| compound | system | functional | remark | ionization potential [eV] |
|---|---|---|---|---|
| Pb2TeSe | isolated sheet | PBE | doubtful | 4.41 |
| Mg2GeBr6 | sheet | PW91 | - | 6.61 |
| BiSbI6 | isolated sheet | LAK | - | 6.27 |
| SnSe | sheet, -0.75% biaxial strain in its plane | HSE06@PBE | - | 4.39 |
| ZrS2 | isolated sheet, uniaxial strain of +0.75% parallel to the shortest primitive vector | LDA | - | 6.49 |
| In6Se5S | isolated sheet, uniaxial strain of +2% parallel to the shortest primitive vector | PBE+D3(BJ) | doubtful | 5.76 |
| InSbSeTe2 | isolated sheet | PBE | doubtful | 5.38 |
| Mo2SSe3 | isolated sheet, in-plane strain: +0.8%, biaxial | optB86b-vdW | doubtful | 5.86 |
| BiScSTe2 | isolated sheet, in-plane strain: +3%, biaxial | PBEsol | doubtful | 6.05 |
| Ga2SeS | sheet | PBEsol | doubtful | 6.21 |
| Mo2S3Te | isolated sheet | r2SCAN | doubtful | 5.15 |
| MoWSe4 | sheet | PBE | - | 5.06 |
| CdTeMoO6 | isolated sheet, in-plane uniaxial ε = +1.5%, ⊥ shortest lattice translation | PBE0@PBE | - | 9.29 |
| Sn4S3Se | sheet, +0.75% biaxial strain in its plane | RPBE | doubtful | 4.07 |
| TiSn2S6 | isolated sheet | LAK | - | 6.94 |
| HfBr2 | isolated sheet | PBEsol | - | 4.19 |
| CaHI | sheet, on the lattice of CaHBr | PBE | - | 6.45 |
| Bi2BrICl4 | isolated sheet, in-plane strain: +1%, biaxial | PBEsol | doubtful | 7.30 |
| InSbSe3 | sheet | HSE06 | doubtful | 5.56 |
| SnSb2Se2Te2 | sheet, +3.2% uniaxial strain along a shortest lattice vector | PBE | doubtful | 4.62 |
| HfS3 | sheet | PBEsol | - | 5.85 |
| BePO3 | sheet | r²SCAN+D4 | - | 6.92 |
| InGaSe2 | isolated sheet | PBEsol | doubtful | 5.83 |
| SnGeRhVSe6 | isolated sheet | optB86b-vdW | doubtful | 4.57 |
| WSSe | isolated sheet | HSEsol | doubtful | 5.54 |
| As2SeS2 | isolated sheet, in-plane strain: +2%, biaxial | BLYP | - | 5.41 |
| SnGeTe2 | isolated sheet, in-plane strain: +4%, biaxial | HSE06 | doubtful | 4.62 |
| WMoS4 | isolated sheet, ε_yy = +3%, other strain components zero, y in-plane and ⊥ shortest lattice vector | TPSS | - | 5.81 |
| GaTe | isolated sheet | HSE06 | - | 5.43 |
| PtPI | isolated sheet, in-plane strain: +4%, biaxial | PBEsol | doubtful | 4.28 |
| Ge2SbScSe5 | isolated sheet | PBEsol | doubtful | 4.85 |
| ZrPtS2Se2 | isolated sheet | HSE06 | doubtful | 6.26 |